* amorphous SiO2 film surface with an areal OH density of 4.1/nm², Hf(NO3)4 adsorbed on a full inhibitor layer of (dimethylamino)trimethylsilane (bound by SiMe3(NMe2) + H* → SiC3H9* + C2H7N; 2.8 per nm²), 1.45 nm² periodic slab model: transition-state theory on r2SCAN+rVV10 (remark: not checked against measurements; one patch of a glass that a learned potential made; the slab has a lower form; with estimated vibrations) Arrhenius activation energy of molecular desorption at 250 °C 0.61 eV, log10(ν_des / s⁻¹) for desorption of the intact molecule at 250 °C 17.7, decadic logarithm of the molecular desorption rate constant in s⁻¹ at 150 °C 10.3, decadic logarithm of the molecular desorption rate constant in s⁻¹ at 250 °C 11.8, decadic logarithm of the molecular desorption rate constant in s⁻¹ at 350 °C 12.7